Simulation summary

Crystal; Symmetry; Case; Theory; Remark; Result
HfKS2; R-3m; -; PET-OMAD-S (machine-learned potential); -; "GH 37.06 GPa; modulus of elasticity (Hill average) 93.10 GPa; elastic stiffness c11 119.4 GPa; elastic stiffness c12 34.46 GPa; elastic stiffness c13 40.39 GPa; elastic stiffness c33 103.4 GPa"
ReAg3Sc3Se8; R-3m; -; LDA; -; net magnetic moment μ 0.18 Bohr magnetons per atom
BaRuO3; P21/m; on the lattice of SrRuO3; HSE06; -; calculated energy gap 1.46 eV
CrCo2PdN; P4/mmm; -; r²SCAN; -; net magnetic moment μ 1.26 Bohr magnetons per atom
ordered Sn0.5Ge0.5Bi2Te4; Cm; -; r2SCAN+D3(BJ); -; "minimum first-shell distance around Bi 3.043 Å; longest Bi–neighbour distance in the first coordination sphere 3.283 Å"
rhombohedral CuLaO3; -; -0.5% biaxial strain in the (0001) plane; PBEsol; doubtful; mean in-plane stress (negative in compression) -1.297 GPa
Fe3CoN4; Pc; -; PBEsol+DMFT; -; "highest long-lived on-site d-electron moment in the paramagnetic (PM) phase 0.298 Bohr magnetons; maximum equal-time d-shell moment 1.846 Bohr magnetons; quasiparticle mass enhancement factor m*/mb 1.379"
SnFe2Ti; P4/mmm; -; rVV10; -; "elastic stiffness c44 109.0 GPa; Poisson's ratio from the Hill-averaged bulk and shear moduli 0.260; longitudinal acoustic velocity (polycrystalline average) 6.189 km s⁻¹; vt (polycrystal) 3.527 km s⁻¹; Debye characteristic temperature from elastic data 483.6 K"